Ca2AlGe2 [P4/mbm, no. 127] by PBEsol → average volume per atom 21.8 A^3/atom